| formula | symmetry | method | resistivity times mean free path along worst axis [×10⁻¹⁶ Ω m²] |
|---|---|---|---|
| orthorhombic YTh2P3 | Immm | r²SCAN | 15.5 |
| tetragonal Y2Pd3ZnGa4 | P-4m2 | r²SCAN | 26.0 |
| orthorhombic MgRh5Al6 | Immm | r²SCAN | 25.7 |
| monoclinic MgIr | C2/m | r²SCAN | 27.1 |
| hexagonal La3NiSn3Ge2 | P-62m | r²SCAN | 49.6 |
| orthorhombic ordered PdSn0.5Ge0.5 | Pmn21 | r²SCAN | 21.2 |
| orthorhombic MgIrAl2 | Cmcm | r²SCAN | 41.5 |
| rhombohedral Zn6InGa12 | R-3m | r²SCAN | 12.9 |
| tetragonal ScPt7Ge2 | I4/mmm | r²SCAN | 29.9 |
| rhombohedral Y8Si3PTe4 | R-3m | r²SCAN+rVV10 | 52.2 |
| tetragonal BaPdPtIn2 | P4/nmm | r²SCAN | 41.7 |
| orthorhombic LaCu5Au7 | Imm2 | r²SCAN | 21.6 |
| Ti3AlN | Cmcm | r²SCAN | 50.1 |
| tetragonal SmCuGa3 | I4mm | r²SCAN | 22.1 |
| PdAg6Au5 | C2/m | r²SCAN | 11.8 |
| Hf5In2Al | I4/mmm | r²SCAN | 31.1 |